Compound  Space group  Case  Theory  Relaxed interlayer distance between layers 1 and 2 from the top [Å]  Relaxed interlayer distance between layers 2 and 3 from the top [Å]  Relaxed interlayer distance between layers 3 and 4 from the top [Å]
MoSi2  I4/mmm  free-standing 1.81 nm thick (110) film, 8 atomic layers, with 5.6 H atoms/nm² adsorbed in an ordered layer on the top face  r2SCAN meta-GGA  2.255  2.274  2.265
CoSi2  Fm-3m  free-standing 1.53 nm thick (111) film, 15 atomic layers, both faces Si-terminated and cut 0.77 Å above the next Co layer  r2SCAN meta-GGA  0.651  0.775  1.513
AlNi  Pm-3m  free-standing 0.72 nm thick (100) film, 5 atomic layers, both faces Al-terminated  r2SCAN meta-GGA  1.328  1.495  1.495
AlIr  Pm-3m  free-standing 0.78 nm thick (111) film, 9 atomic layers, both faces Al-terminated  r2SCAN meta-GGA  0.829  0.633  1.097